First-principles data

r2SCAN+rVV10 predicts that the reaction Co(C5H5)* + H2 → CoH* + CpH on amorphous Al2O3 with 7.2 OH per nm² after the reaction O-H* + CoCp2 → O-Co(C5H5)* + CpH (lateral cell area: 1.11 nm²) (remark: not checked against measurements; a spin crossing wasn't calculated; its electronic state is in doubt; one patch of a glass that a learned potential made; the precursor's own reaction is doubtful; the reference surface isn't in its lowest form; the reference surface relaxed to a lower form; the slab has a lower form; the surface rearranged as it relaxed) has a transition-state energy relative to the separated reactants of 0.62 eV.
rev-vdW-DF2//r2SCAN+rVV10 predicts that ZrCl4 adsorbed on a full inhibitor layer of aniline (bound by aniline + OH* → C6H6N* + H2O; 4.2 per nm²), less one molecule per cell, on a-HfO2 with a surface OH coverage of 6.7 per nm² (lateral cell area: 1.19 nm²) (remark: not checked against measurements; includes a rearrangement of the surface; one patch of a glass that a learned potential made) has an adsorption energy of the intact molecule, negative when bound of -1.31 eV.
transition-state theory on rev-vdW-DF2//r2SCAN+rVV10 predicts that tetrakis(dimethylamido)hafnium adsorbed on a full inhibitor layer of 3-hexyne (bound by hexyne + H* → C6H11*; 3.1 per nm²), less one molecule per cell, on TiN(111), with a full layer of O in the places of the next N, and H on one O in three (1.62 nm² cell, gas at 10 Pa) (remark: not checked against measurements; with estimated vibrations) has a common logarithm of the fraction of sites occupied by the intact molecule at equilibrium at 250 °C, disregarding reactions of -10.9.
rev-vdW-DF2//r2SCAN+rVV10 gives the reaction Ru(acac)3 → C15H20O6Ru* + H* (by C-H scission; Ru(acac)3 = tris(acetylacetonato)ruthenium) at a full inhibitor layer of butanethiol (bound by BuSH → C4H9S* + ½ H2; 5.7 per nm²), less one molecule per cell, on bare (0001) face of ruthenium (lateral cell area: 1.57 nm²) (remark: not checked against measurements) a transition-state energy relative to the separated reactants of 1.08 eV, an energy barrier with respect to the adsorbed state of 1.89 eV and a transition-state destabilization by the inhibitor (positive if raised), inhibited minus uninhibited surface at their respective best sites of 3.97 eV.
transition-state theory on r2SCAN+rVV10 gives the reaction O-[C10H23Si]* + HfCp(NMe2)3 → O-Hf(C5H5)(NMe2)2* + [C10H23Si]NMe2 (HfCp(NMe2)3 = (cyclopentadienyl)tris(dimethylamido)hafnium) at a full inhibitor layer of (dimethylamino)dimethyl(octyl)silane (bound by SiMe2(nOct)(NMe2) + H* → SiC10H23* + C2H7N; 2.8 per nm²) on a-SiO2 with a surface OH coverage of 4.1 per nm² (1.45 nm² supercell, gas pressure 10 Pa) (remark: not checked against measurements; a higher saddle may lie on the way; an unconfirmed saddle; one patch of a glass that a learned potential made; the slab has a lower form; with estimated vibrations) a kB T² d ln k/dT for the reaction from the adsorbed state at 250 °C of 3.64 eV, a lg(A/s⁻¹) for the forward reaction of the adsorbed reactant, T = 250 °C of 10.2, a base-10 logarithm of the unimolecular rate constant from the adsorbed state in s⁻¹ at 250 °C of -24.8 and a log10 of the reactive sticking coefficient at 250 °C of -34.7.
rev-vdW-DF2//r2SCAN+rVV10 gives the reaction MoCl5 → MoCl4* + Cl* at a full inhibitor layer of (dimethylamino)dimethyl(3,3,3-trifluoropropyl)silane (bound by SiMe2(C2H4CF3)(NMe2) → SiC6H13NF3* + CH3*; 1.3 per nm²), less one molecule per cell, on bare (110) face of tungsten (lateral cell area: 1.48 nm²) (remark: not checked against measurements; a higher saddle may lie on the way; an unconfirmed saddle) a transition-state energy relative to the separated reactants of -5.66 eV, an energy barrier with respect to the adsorbed state of 0.22 eV and a transition-state destabilization by the inhibitor (positive if raised), inhibited minus uninhibited surface at their respective best sites of 0.47 eV.
r2SCAN+rVV10 predicts that the reaction [C8H17O3P]H* + RuO4 → [C8H17O3P]ORuO2(OH)* at a full inhibitor layer of octylphosphonic acid (bound by OctPO3H2 → PC8H18O3* + ½ H2; 5.4 per nm²) on bare (111) face of copper (lateral cell area: 1.48 nm²) has a reacting H-O distance at the transition state of 1.15 Å, a reacting C-O distance at the transition state of 2.41 Å and a reacting C-H distance at the transition state of 1.42 Å.
transition-state theory on HSE06-D3(BJ)//r2SCAN+rVV10 gives HfCl4 adsorbed on a full inhibitor layer of butanethiol (bound by BuSH + OH* → C4H9S* + H2O; 5.8 per nm²) on (0001)-oriented hexagonal La2O3 with a hydroxyl-terminated surface carrying 10.0 OH sites per nm² (1.20 nm² supercell, gas pressure 10 Pa) (remark: not checked against measurements; the slab has a lower form; the surface has many forms, and lower ones may exist; with estimated vibrations) a common logarithm of the fraction of sites occupied by the intact molecule at equilibrium at 250 °C, disregarding reactions of -9.4.
rev-vdW-DF2//r2SCAN+rVV10 predicts that MoF6 adsorbed on a full inhibitor layer of ethanol (bound by EtOH → C2H5O* + ½ H2; 5.9 per nm²), less one molecule per cell, on bare Mo(110) (1.54 nm² cell) (remark: not checked against measurements; the inhibitors move aside, over an unknown barrier; the reference layer relaxed to a lower form) has an adsorption energy of the intact molecule, negative when bound of -2.99 eV.
transition-state theory on optB88-vdW//r2SCAN+rVV10 gives the reaction C4H9O3P* + H* → C4H10 + O3P* at a full inhibitor layer of butylphosphonic acid (bound by BuPO3H2 → PC4H10O3* + H*; 2.8 per nm²) on wurtzite CoO(0001) with 5.7 bridging OH per nm² (a model of native cobalt oxide) (lateral cell area: 1.40 nm²) (remark: r2SCAN+rVV10 missed its lab check on layers' densities and losses; a product that is written as adsorbed lies loose; other bonds change too; this method nearly closes the oxide's gap) a log10 of the reverse rate constant in s⁻¹ at 250 °C of -3.1, an activation energy from the local Arrhenius slope for gaseous product desorption at 250 °C of 0.53 eV and a lg(k_des/s⁻¹) for gaseous product desorption, T = 250 °C of 11.0.
RPBE//r2SCAN+rVV10 gives the reaction MoO2Cl2 → MoO2Cl* + Cl* on bare (111) face of rhodium (lateral cell area: 0.99 nm²) (remark: not checked against measurements; its electronic state is in doubt; r2SCAN+rVV10's magnetism here may be an artefact) a ΔEr for forming the adsorbed products from the non-interacting reactants, with the surface annealed of -0.95 eV.
transition-state theory on r2SCAN+rVV10 predicts that the reaction Si-H* + Ru(tmm)(CO)3 → Si-Ru(CO)3(tmm·H)* (Ru(tmm)(CO)3 = tricarbonyl(trimethylenemethane)ruthenium) at a full inhibitor layer of (dimethylamino)trimethylsilane (bound by SiMe3(NMe2) + H* → SiC3H9* + C2H7N; 3.4 per nm²) on Si(100)-(2×1), with one OH and one H on each dimer, and every OH on the same side of the row (1.18 nm² cell, gas at 10 Pa) (remark: not checked against measurements; a surface atom is drawn up, over an unknown barrier; an electron may have moved between the precursor and the surface; from a constrained structure, not a true saddle; its electronic state is in doubt; other bonds change too; with estimated vibrations) has a lg(A/s⁻¹) for the forward reaction of the adsorbed reactant, T = 250 °C of 12.4 and a base-10 logarithm of the unimolecular rate constant from the adsorbed state in s⁻¹ at 250 °C of -48.3.
transition-state theory on r2SCAN+rVV10 gives the reaction O-H* + Ru(tmm)(CO)3 → O-Ru(CO)3(tmm·H)* (Ru(tmm)(CO)3 = tricarbonyl(trimethylenemethane)ruthenium) on Si0.5Ge0.5(100) whose mixed Si-Ge dimers bear OH on Si and H on Ge, on alternating sides of the row (1.22 nm² supercell, gas pressure 10 Pa) (remark: this method missed its lab check on sticking probabilities; a lower path may exist; one random arrangement of the alloy; the saddle covers only part of the step; the saddle may be that of another motion) a kB T² d ln k/dT for the reaction from the adsorbed state at 250 °C of 0.96 eV, a lg(A/s⁻¹) for the forward reaction of the adsorbed reactant, T = 250 °C of 12.0, a base-10 logarithm of the unimolecular rate constant from the adsorbed state in s⁻¹ at 250 °C of 2.8, a log10 of the reverse rate constant in s⁻¹ at 250 °C of 2.7 and a log10 of the site-normalized forward reaction rate in s⁻¹ at 250 °C, treating the reaction as irreversible of -5.7.
transition-state theory on optB88-vdW//r2SCAN+rVV10 predicts that MoCl5 adsorbed on (0001)-oriented 4H-SiC whose topmost Si atoms each carry one chemisorbed H (0.98 nm² supercell, gas pressure 10 Pa) (remark: not checked against measurements; on the hexagonally stacked one of this polytype's two terraces) has a common logarithm of the fraction of sites occupied by the intact molecule at equilibrium at 250 °C, disregarding reactions of -8.8.
transition-state theory on r2SCAN+rVV10 predicts that the reaction Ru(C5H5)* + H2 → RuH* + CpH on AlN(0001), with NH2 on three in four of the top Al atoms and NH3 on the rest, carrying the product of N-H* + RuCp2 → N-Ru(C5H5)* + CpH (1.00 nm² supercell, gas pressure 10 Pa) (remark: not checked against measurements; a structure isn't fully relaxed; an approximate top, which may be no true saddle; the polar slab has an unscreened field; the reference surface relaxed to a lower form; the saddle covers only part of the step) has a kB T² d ln k/dT for the reaction from the adsorbed state at 250 °C of 1.65 eV, a lg(A/s⁻¹) for the forward reaction of the adsorbed reactant, T = 250 °C of 10.7, a base-10 logarithm of the unimolecular rate constant from the adsorbed state in s⁻¹ at 250 °C of -5.2, a log10 of the reverse rate constant in s⁻¹ at 250 °C of 8.5 and a log10 of the site-normalized forward reaction rate in s⁻¹ at 250 °C, treating the reaction as irreversible of -12.8.
transition-state theory on HSE06-D3(BJ)//r2SCAN+rVV10 predicts that the reaction RuCp2 → Ru(C5H5)* + C5H5* (opening one of the surface's Si-N bonds; RuCp2 = bis(cyclopentadienyl)ruthenium) on amorphous Si3N4 with F and NH surface densities of 4.3 and 4.3 nm⁻², respectively (1.16 nm² supercell, gas pressure 10 Pa) (remark: r2SCAN+rVV10 missed its lab check on sticking probabilities; a higher saddle may lie on the way; crowded by its periodic images; its edge-sharing tetrahedra may be unusually reactive; one patch of a glass that a learned potential made; the product can fall back, so it assumes a further step that takes 1 s; the saddle covers only part of the step; the slab has a lower form; with estimated vibrations) has a log10(r_net / s⁻¹) per site at 150 °C, competing reactions neglected of -36.2, a log10(r_net / s⁻¹) per site at 250 °C, competing reactions neglected of -31.7, a log10(r_net / s⁻¹) per site at 350 °C, competing reactions neglected of -28.7 and a log10(r_net / s⁻¹) per site at 450 °C, competing reactions neglected of -26.4.
transition-state theory on r2SCAN+rVV10 gives the reaction O-H* + Ru(EtCp)2 → O-Ru(EtCp)* + EtCpH (Ru(EtCp)2 = bis(ethylcyclopentadienyl)ruthenium) at a full inhibitor layer of 3-hexyne (bound by hexyne + H* → C6H11*; 2.7 per nm²) on amorphous MoO3 with 4.1 OH/nm² (model of the native oxide on Mo) (1.46 nm² supercell, gas pressure 10 Pa) (remark: not checked against measurements; a higher saddle may lie on the way; a lower path may exist; from a constrained structure, not a true saddle; one patch of a glass that a learned potential made; with estimated vibrations) a log10(r_net / s⁻¹) per site at 150 °C, competing reactions neglected of -22.2, a log10(r_net / s⁻¹) per site at 250 °C, competing reactions neglected of -18.2 and a log10(r_net / s⁻¹) per site at 350 °C, competing reactions neglected of -15.4.
transition-state theory on rev-vdW-DF2//r2SCAN+rVV10 predicts that the reaction Hf(NMe2)4 → C8H23HfN4* + H* (by C-H scission; Hf(NMe2)4 = tetrakis(dimethylamido)hafnium) at a full inhibitor layer of bis(dimethylamino)dimethylsilane (bound by SiMe2(NMe2)2 + H* → SiC4H12N* + C2H7N; 1.9 per nm²) on model Ru native oxide: disordered RuO2 overlayer on Ru(0001), 3.8 OH per nm² (1.57 nm² supercell, gas pressure 10 Pa) (remark: not checked against measurements; its electronic state is in doubt; one patch of a glass that a learned potential made; with estimated vibrations) has a base-10 logarithm of the unimolecular rate constant from the adsorbed state in s⁻¹ at 250 °C of 3.8.